Computed values

r2SCAN meta-GGA predicts that Ba2CrOsO6 (Fm-3m) has a bulk modulus B0 of 175 GPa.
r2SCAN+rVV10 predicts that the (10-10) face of InPb2Bi (P-6m2) has a surface energy γ of 0.47 J/m².
r2SCAN+U gives Cu3Ta4O12 (Im-3) a D_calc of 8.47 g/cc, an energy relative to competing phases of 23 meV atom⁻¹ and a total density of states (TDOS) at EF of 0.40 per eV per atom.
r2SCAN meta-GGA predicts that AgGeSbSe3 (Cc) has a shear modulus of elasticity of 14 GPa and a Young's modulus of elasticity of 37 GPa.
r2SCAN meta-GGA predicts that TaMo2S6 (Cmcm) has a site magnetic moment (max.) of 0.20 Bohr magnetons, a Js of 0.00 T, a magnitude of the spin polarization at the Fermi level of 0.00 % and a ferromagnetic stabilization energy relative to the lowest competing magnetic order of -7 meV per magnetic atom.
r2SCAN+rVV10 gives ZnGa4P4S (R3m) (temperature: 300) a maximum directional lattice thermal conductivity at 300 K from the Boltzmann transport equation with r2SCAN of 39.61 W/(m·K), an average lattice thermal conductivity κL at 300 K without isotope scattering (Boltzmann transport equation, r2SCAN) of 40.18 W/(m·K), a Γ_4ph/Γ_total of heat-carrying phonons at 300 K (r2SCAN, BTE) of 10.5 %, a phonon mean free path at which the normalized cumulative κL reaches 0.5 (BTE with r2SCAN, T = 300 K) of 447.9 nm, a lattice thermal conductivity along the a axis at 300 K from the Boltzmann transport equation with r2SCAN of 39.61 W/(m·K) and a lattice thermal conductivity along the b axis at 300 K (BTE, r2SCAN) of 39.61 W/(m·K).
r2SCAN meta-GGA gives the (0001) surface of D019 Ti3In (P63/mmc) a surface energy γ of 1.86 J/m².
r2SCAN meta-GGA predicts that the (32-51) face of NF3 (R3m) has a surface energy γ of 0.02 J/m².
DFT (PBEsol) gives the (10-14) face of Sc7As4Te3 (R-3m) an electron work function of 3.31 eV.
G0W0 with spin-orbit coupling gives Ga(SeO4)F (C2/c) a computed energy gap of 6.47 eV.
Boltzmann equation in PET-MAD, on a structure that the potential relaxed and DFT didn't predicts that CaMgBeSb2 (P3m1) (temperature: 300, grain: 50) has an orientationally averaged lattice thermal conductivity κ_lat with grain-boundary scattering (d = 50 nm, T = 300 K, ML potential, BTE) of 1.82 W/(m·K).
r2SCAN+rVV10 predicts that InS (Pbca) has a pressure coefficient of the mean refractive index of 203.82 10⁻³ per GPa, a highest photoelastic stress coefficient of 137.68 per TPa, a highest AO figure of merit for longitudinal acoustic waves of 1052.4 10⁻¹⁵ s³/kg and a highest value of the Brillouin figure n⁷p²/(ρv) of 6150.9 10⁻⁹ m² s/kg.
r2SCAN meta-GGA gives Cu3ZnTe4 (I-42m) a bulk modulus B0 of 58 GPa.
r2SCAN meta-GGA gives TaFeAs (F-43m) a mean atomic volume of 15.1 A^3/atom.
Boltzmann equation in PET-MAD, on a structure that the potential relaxed and DFT didn't gives Cs4BeBiAs (P21/m) (temperature: 300) a mean phonon thermal conductivity κph at 300 K from the Peierls-Boltzmann equation with a learned interatomic potential of 0.32 W/(m·K), a κL along the highest-κL direction (BTE, MLIP, 300 K) of 0.33 W/(m·K), a κL along the lowest-κ direction at 300 K (MLIP, BTE) of 0.30 W/(m·K), a ratio of largest to smallest principal lattice thermal conductivity at 300 K from the phonon Boltzmann equation with a machine-learnt potential of 1.10, a directionally averaged lattice thermal conductivity κL of the isotopically pure crystal at 300 K from the phonon BTE with an ML potential of 0.32 W/(m·K) and a mean ratio of phonon linewidth to phonon frequency at 300 K from the Boltzmann equation with MLIP force constants of 6.68 %.
anisotropic Eliashberg theory in r2SCAN gives BaCaAl8 (P4/mmm) (spin-orbit: if heavy) an anisotropic Eliashberg Tc (r2SCAN, with any spin-orbit correction) of 0.2 K.
Boltzmann equation in PET-MAD, on a structure that the potential relaxed and DFT didn't gives KLuMg6S8 (P-3m1) (temperature: 300) a ratio of coherences' conductivity κC to total lattice thermal conductivity at 300 K (Boltzmann equation, machine-learned force field) of 2.00 %, a τ_4ph⁻¹/τ_tot⁻¹ for heat-carrying phonons at T = 300 K (machine-learned potential, Boltzmann equation) of 10.0 %, a phonon mean free path at which the normalized cumulative κL reaches 0.5 (BTE with an MLFF, T = 300 K) of 30.9 nm, a lattice thermal conductivity along the a axis at 300 K from the Boltzmann transport equation with a machine learning interatomic potential of 13.38 W/(m·K), a MLIP-BTE κl ∥ b at 300 K of 13.38 W/(m·K) and a lattice thermal conductivity along the c axis at 300 K (BTE, MLIP) of 2.80 W/(m·K).
r2SCAN+rVV10 gives PtInTe (Pbca) an E_form of -0.54 eV per atom.
r2SCAN+rVV10 predicts that the (001) face of Er2HfS5 (C2/m) has a surface energy γ of 0.54 J/m².
HSE06 hybrid DFT predicts that Cs4B6Bi5Sb6 (F23) has a computed energy gap of 0.78 eV.
r2SCAN meta-GGA predicts that LiSiB3 (R-3m) has a mean atomic volume of 11.6 A^3/atom.
B3LYP gives NaScTi15O32 (Pmm2) a D_calc of 2.95 g/cc and an energy relative to competing phases of 68 meV atom⁻¹.
at 0 K, r2SCAN+rVV10 gives V2Mo3O14 (P3) a largest component of the clamped Pockels tensor of 27.51 pm/V, a max. n³r^S of 286.2 pm/V and a constant-strain n³r normalised by the permittivity along the field for the most favourable direction of 11.80 pm/V.
r2SCAN+rVV10 gives KNaSn2Cl6 (R3) a net spin moment of 0.00 μ_B/atom.